Calculated properties

With rev-vdW-DF2, we obtain for CH3 adsorbed on the (0001) face of ruthenium after preadsorption of 1.9 C5H4CH3 groups per nm² (surface cell area 1.59 nm²) (remark: this method missed its lab check on clean surfaces) an adsorption energy (negative if bound) of -2.31 eV.
With GGA-PBEsol, we obtain for the band of the bend of CH bonded to two C and Ru (mixed with the C-C stretch of CH bonded to two C and Ru; the 4th highest in wavenumber of 6 such; 2 modes per cell) at the reacting site after the step O-H* + RuCpEt(CO)2 → O-Ru(C5H5)(CO)2* + C2H6 on α-cristobalite SiO2(101) surface with 4.9 single silanol groups per nm² (cell area 1.6 nm²) (remark: not checked against measurements; the product may have lower forms) an infrared intensity (per cell, field normal to the surface) of 13 km/mol.
Calculations on the reaction MoCp2Cl2* → MoCpCl2* + (Cp)* on Mo(110) precovered with 9.1 NH per nm² (surface cell area 1.75 nm²) with rev-vdW-DF2 (remark: this method missed its lab check on clean surfaces' barriers; the layer has a lower arrangement that the search missed; the layer rearranges into a higher form than its reference, and a lower one may exist; the clean surface's value is doubtful; the clean surface was searched harder than the layer; only an estimate, as no saddle converged; it binds differently on the clean surface) yield an energy of the transition state less that on the clean surface, both relative to the gas of 2.37 eV.
Calculations on the band of the antisymmetric C-F stretch of CF bonded to C and two F (the lower in wavenumber of 2 such; one mode per cell) at the reacting site after the step OH* + CF3COOH → O2CCF3* + H2O on hydroxylated monoclinic HfO2(-111), with 2.3 terminal OH and 2.3 bridging OH per nm² (1.3 nm² cell) with GGA-PBEsol (remark: the product may have lower forms) yield a mean length of the stretching bonds of 1.352 Å.
With HSE06 on r2SCAN geometries, we obtain for an O atom (bonded to 3 Ga; 2.64 Å from the defect) at interstitial H (charge +1; as a hydroxyl; nearest metals Ga at 2.3 Å, Ga at 2.3 Å, Ga at 2.5 Å, Ga at 2.5 Å and Ga at 3.1 Å) in non-crystalline Ga2O3 (remark: such values missed their lab check; a learned potential made the glass) a quadrupole coupling C_Q of ¹⁷O of 6.00 MHz.
Calculations on adsorbed Ni(CH2CHCH2) on the Ni-terminated δ-phase Ni2Si(100) slab (lattice parameters b < a < c) with a preadsorbed SiCl coverage of 8.6 nm⁻² (surface cell area 1.05 nm²) with rev-vdW-DF2 (remark: the layer rearranges into a lower form than its reference) yield a longest Ni-C bond length within the adsorbate of 2.00 Å, a C-H bond length within the adsorbate of 1.09 Å and a C-C bond length within the adsorbate of 1.41 Å.
With rev-vdW-DF2, we obtain for the reaction Zr(CH3O)(CH3)* → Zr(CH3O)* + CH3* on Al-terminated D0₂₃-ZrAl3(110) (remark: the saddle has no imaginary mode on a rigid slab) a Zr-C distance in the transition state (breaking bond) of 4.19 Å, a net Bader charge on the adsorbate in the transition state of -0.03 e and a zero-point correction to the forward barrier of -0.01 eV.
Calculations on NiCl2* → NiCl* + Cl* on Al/Ni-terminated NiAl(110) with 3.2 preadsorbed CH3CH(CH2)CH3 per nm² (surface cell area 0.94 nm²) with harmonic transition-state theory on optB88-vdW//rev-vdW-DF2 (remark: the same calculation in rev-vdW-DF2 missed its lab check on clean surfaces' barriers) yield a log10 of the backward rate constant in s⁻¹ (300 °C, per site at unit coverages) of 5.9.
With ωB97M-V//ωB97X-D3(BJ), we obtain for the gas-phase abstraction Ni(Me-amd)2 + H → Ni(CH3NC(CH2)NCH3)(Me-amd) + H2 (Me-amd: N,N'-dimethylacetamidinate) a Eckart tunneling factor at the highest transition state (100 °C) of 4.9, a Eckart tunneling factor at the highest transition state (200 °C) of 2.6, a Eckart tunneling factor at the highest transition state (300 °C) of 1.9 and a Eckart tunneling factor at the highest transition state (400 °C) of 1.6.
With r²SCAN, we obtain for an O atom (bonded to 3 Ga; 2.87 Å from the defect) at an O vacancy (charge +2; the missing O was bonded to 3 Ga; nearest metals Ga at 2.0 Å, Ga at 2.0 Å, Ga at 2.3 Å, Ga at 2.8 Å and Ga at 3.0 Å) in a-InGaO (In:Ga = 1:5) (remark: not checked against measurements; a learned potential made the glass; without the cell's charged background, about 0.2 eV higher per unit of positive charge; with the core hole its sign may differ) an initial-state O 1s binding-energy shift (relative to its element's mean in the defect-free film) of 0.43 eV and an initial-state O 1s binding-energy shift (relative to the same atom without the defect) of 0.48 eV.
Calculations on the reaction Ir(MeCp)(cod)* → Ir(MeCp)* + cod* on Ir(111) precovered with 1.2 (MeCp) per nm² (1.61 nm² cell, cod: 1,5-cyclooctadiene) with RPBE//rev-vdW-DF2 (remark: a lower path, on which other bonds change too, may exist; DFT didn't follow the whole path; it binds differently on the clean surface; the clean surface's value is doubtful) yield an energy of the transition state less that on the clean surface, both relative to the gas of 0.88 eV.
Calculations on La on Hf's site next to interstitial H in HfSiO4 (I41/amd) (in its lowest form at each charge) with r²SCAN (remark: not checked against measurements) yield a relaxation volume (charge 0) of 19.4 Å³, a slope of the formation energy with tensile biaxial strain in the (001) plane (charge 0) of -417 meV/%, a slope of the formation energy with tensile strain under uniaxial stress along [100] (charge 0, minimum over orientations) of -233 meV/% and a slope of the formation energy with tensile strain under uniaxial stress along [100] (charge 0, maximum over orientations) of -163 meV/%.
Calculations on Mo occupying an interfacial Si site in the coincidence-matched Si-terminated CoSi2(111)/β-Si3N4(0001) heterostructure (ground-state solute site, one solute per 0.49 nm² of interface, lattice-matched at 4:1 surface cells with a 0° twist, Si3N4 strained by -1.2% and -1.2%) with r²SCAN (remark: an idealized interface, with no sites tried inside the Si3N4) yield a shortest Mo-Co distance from the solute of 2.31 Å, a shortest Mo-Si distance from the solute of 2.69 Å, a Bader charge of the Mo solute of 0.79 e and a Voronoi volume of the Mo solute of 14.0 Å³.
Calculations on GaN:Sc (P6₃mc) with [Sc] = 6.1×10²⁰ cm⁻³ (1.39% of Ga sites) (periodically doped with neutral impurities, r2SCAN cell parameters from before doping, excluding SOC) with TASK on r2SCAN geometries (remark: not checked against measurements) yield a dopant scattering potential for electrons (rms matrix element times cell volume, between states 0.40 Å⁻¹ apart and 0.65 eV from the band edge) of 37 eV Å³.
With LAK on r2SCAN geometries, we obtain for a Zn atom (with a share of the trapped electrons; neighbours O at 2.02, 2.06 and 2.10 Å; nearest metal Ga at 2.44 Å; 3.83 Å from the defect) at interstitial H (charge -1; as a hydroxyl; nearest metals Ga at 2.3 Å, Ga at 2.5 Å, Ga at 2.5 Å, Zn at 3.0 Å and Zn at 3.5 Å) in a-GaZnO (Ga:Zn = 1:2) (remark: such values missed their lab check; a learned potential made the glass; metals trap two of the electrons, and in HSE06 such forms are almost never as stable as charge +1) a quadrupole coupling C_Q of ⁶⁷Zn of 30.0 MHz and a field-gradient asymmetry η of 0.40.
With r²SCAN, we obtain for an O atom (bonded to 1 Ga and 3 Zn; 3.61 Å from the defect) at an O vacancy holding two H (charge +2; as one H on metal and a hydroxyl; the missing O was bonded to 1 Ga and 3 Zn; nearest metals Ga at 1.7 Å, Zn at 2.1 Å, Zn at 2.1 Å, Zn at 2.3 Å and Zn at 3.4 Å) in a-GaZnO (Ga:Zn = 1:5) (remark: not checked against measurements; a learned potential made the glass; without the cell's charged background, about 0.2 eV higher per unit of positive charge; with the core hole its sign may differ) an initial-state O 1s binding-energy shift (relative to its element's mean in the defect-free film) of 0.51 eV and an initial-state O 1s binding-energy shift (relative to the same atom without the defect) of 0.01 eV.
With PBEsol with a finer k-mesh on r2SCAN+rVV10 geometries, we obtain for a shorted capacitor of polar (Pca21) ZrO2 (001) between Mo(110) electrodes (8 cation planes thick, bcc Mo strained to fit the film, abrupt single-domain model, polarization counted from cubic fluorite, with 1/2 O removed for each outermost cation at its top interface, polarized away from the top interface) (remark: not checked against measurements; includes any change in the interface's reconstruction) an energy change from the stoichiometric interface (relative to O2 at 0 K, uncorrected) of 4.28 eV per O removed.
With r2SCAN on HSE06 geometries, we obtain for F at the C position adjacent to vanadium at the Si position in 4H-SiC (4H polytype, charge 0, spin 1, on the hexagonal site of Si and the quasi-cubic site of C, about Cs symmetry, nucleus: Si with 4 C at 1.86 to 1.89 Å, 3.05 Å from the atom with the most spin, mean of 2 alike) a net spin on the atom (in its Voronoi cell) of 0.007 electrons.
Calculations on gaseous SnCl2(OH2) (name: aquadichlorotin) with binary-encounter-Bethe (BEB) theory on G0W0 levels//ωB97X-D3(BJ) (remark: not checked against measurements) yield a total electron-impact ionization cross section at 10 eV of 0.0376 Å², a total electron-impact ionization cross section at 12 eV of 0.655 Å², a total electron-impact ionization cross section at 15 eV of 2.79 Å², a total electron-impact ionization cross section at 20 eV of 6.07 Å², a total electron-impact ionization cross section at 30 eV of 10.3 Å² and a total electron-impact ionization cross section at 50 eV of 13.3 Å².
Calculations on t-HfO2:Mg (P42/nmc) with 6.25% Mg on the cation sublattice and 3.12% charge-compensating V_O on the O sublattice (-2% biaxial strain relative to the polar phase's (111) plane, lowest-energy orientation for this phase, one Hf30Mg2O62 SQS cell) with LDA (remark: not checked against measurements; the tetragonal cell is distorted, and is tetragonal only on average) yield a mean optical permittivity of 4.94.
Calculations on the reaction cyclo[CH(SiH)CHCHCHCH]* → (Cp)* + SiH* on Si-terminated Mo5Si3(110) with RPBE//rev-vdW-DF2 (remark: not checked against measurements) yield a reaction energy (each species adsorbed separately) of 0.41 eV.
With PBE0-D3(BJ)/SMD//B3LYP-D4, we obtain for the aqueous oxidation of the Ge-H bond of Ge(SiH3)3-H (a cluster model of SiGe) by H2O2 with NH3 (3 further explicit waters, etchant at 1 mol/L, its parts already together, one-step oxidation) (remark: this method missed its lab check; the change with temperature is unreliable; B3LYP-D4 and ωB97M-V disagree, so the saddle may be misplaced; ωB97M-V's barriers for Ge and SiGe are far above those from measured etch rates) a log10 of the Eyring rate per bond in s⁻¹ (80 °C, 1 mol/L of preassociated etchant) of -6.8.
With r2SCAN-D4//ωB97X-D3(BJ), we obtain for the gas-phase reaction of WBr5 with (CH3)3CNH2 to form W((CH3)3CNH)Br4 by proton transfer and HBr elimination (remark: the same calculation in ωB97M-V missed its lab check on transition metals' reaction enthalpies; strong spin-orbit coupling is left out) a reaction enthalpy at 298 K of -10.2 kJ/mol.
With r²SCAN, we obtain for an O atom (bonded to 1 In, 1 Ga and 1 Zn; 3.73 Å from the defect) at interstitial H (charge +1; as a hydroxyl; nearest metals Zn at 2.5 Å, Zn at 2.6 Å, Ga at 3.3 Å, Zn at 3.4 Å and In at 3.4 Å) in low-density amorphous InGaZnO4 (5.24 g/cm³) (remark: not checked against measurements; a learned potential made the glass; includes a lasting rearrangement of the glass; without the cell's charged background, about 0.2 eV higher per unit of positive charge; with the core hole its sign may differ) an initial-state O 1s binding-energy shift (relative to its element's mean in the defect-free film) of -0.60 eV and an initial-state O 1s binding-energy shift (relative to the same atom without the defect) of -0.37 eV.
With r2SCAN+rVV10, we obtain for the reaction SiH4 → SiH3* + H* (dissociative adsorption) on bare Ni(111) (0.83 nm² cell) (remark: not checked against measurements) a reaction energy (from the separated reactants to the product) of -2.45 eV.
With r2SCAN+rVV10, we obtain for the etch step (*Si)2SiBr2 → the surface without it + SiBr2(g) (SiBr2 leaving; once the site has reacted with 1 HBr) on Si(111) with a single hydrogen atom chemisorbed on each first-layer silicon atom (1.15 nm² surface cell) (remark: the saddle may be that of another motion) a change in the cell's outward dipole (at the transition state, from the surface before the step) of 0.11 e Å.
With DD-PBE0 on HSE06 geometries, we obtain for the (N_O + N_O) complex in baddeleyite (ZrO2) (charge -1, spin 1/2, on the O site with 4 Zr at a mean 2.21 Å and the O site with 4 Zr at a mean 2.21 Å, about Ci symmetry, nucleus: Zr with 5 O at 2.07 to 2.30 Å and 2 N at 2.12 to 2.26 Å, 2.12 Å from the atom with the most spin, mean of 2 alike) (remark: this charge is never the stable one; the isotropic part is numerically unsure by about 3 MHz; the isotropic part lacks core polarization) an isotropic ⁹¹Zr hyperfine coupling a of 10.8 MHz.
With r²SCAN, we obtain for an O atom (bonded to 2 In and 2 Ga; 3.87 Å from the defect) at interstitial H (charge +1; as a hydroxyl; nearest metals Ga at 2.2 Å, In at 2.6 Å, In at 3.0 Å, Ga at 3.1 Å and In at 3.2 Å) in a-InGaO (In:Ga = 3:1) (remark: such values missed their lab check; a learned potential made the glass) a quadrupole coupling C_Q of ¹⁷O of -2.25 MHz and a field-gradient asymmetry η of 0.88.
Calculations on one H2O molecule in glassy MgSiO3 (at one cell's bottleneck, in a ring of 2 Mg, 5 Si and 7 O atoms, centred 1.75 Å from the nearest atom of the undisturbed glass, closest contact H to O 1.85 Å) with r2SCAN+rVV10 (remark: not checked against measurements; a learned potential made the glass; for the intact gas, which may also react with the glass; one of the path's saddles is unconfirmed, so the barrier may be too low; a lower path may be missing) yield a barrier to permeation (highest point of the easiest path through the glass, relative to the free gas) of 1.20 eV, a barrier to diffusion (highest point of the easiest path through the glass, relative to the lowest site) of 2.11 eV and a zero-point correction to the barrier to permeation of 0.13 eV.
Calculations on interstitial F at the Σ5 (310)[001] symmetric tilt grain boundary in rock-salt TiN (one solute atom per 0.57 nm²) with r²SCAN (remark: not checked against measurements) yield a Rice-Wang change in the work of separation per solute atom (negative if embrittling) (solute at its most stable site on either fracture surface) of -2.36 eV, a change in the work of separation per area (solute at its most stable site on either fracture surface) of -0.67 J/m² and a free-surface segregation energy from an interstitial site in bulk TiN (negative if bound) (solute at its most stable site on either fracture surface) of -7.75 eV.
With PBEsol on HSE06 geometries, we obtain for Ga on Mg's site next to Ti on Mg's site in MgO (Fm-3m) (charge -1, spin 1, about C2v symmetry, nucleus: O with 5 Mg at 2.08 to 2.12 Å and 1 Ti at 2.28 Å, 2.28 Å from the atom with the most spin, mean of 2 alike) an isotropic ¹⁷O hyperfine coupling a of 1.18 MHz, an axial ¹⁷O hyperfine coupling b (A∥ = a + 2b) of -1.11 MHz, a quadrupole coupling eQVzz/h of ¹⁷O of -0.58 MHz and a net spin on the atom (in its Voronoi cell) of 0.021 electrons.
With PW6B95-D3(BJ)//ωB97X-D3(BJ), we obtain for the gas-phase protolysis AlH(CH3CH(CH3)O)(CH3) + H2 → AlH2(CH3CH(CH3)O) + CH4 (remark: the same calculation in ωB97M-V missed its lab check on activation energies) an activation enthalpy at 298 K (from separated reactants, singlet path) of 128.9 kJ/mol.